Calculated properties

Sn3GeTe8 in P2/m
functional: LDA+SOC
average DOS within approximately ±0.4 eV of the Fermi level: 0.555 states/eV per atom

W2MoN3 in Amm2, +1.5% biaxial strain in the (010) plane
functional: PBE
maximum distance from N to its first-shell neighbors: 2.276 Å
out-of-plane strain normal to (010): -0.971 %

In4Sb3P in P-43m
functional: PET-OMat-S (machine-learned potential)
volume per atom: 33.8 Å³ per atom

GeBiGaSe4 in I-4m2, at 2 GPa
functional: PBE
density of states at the Fermi level: 0.299 states/eV per atom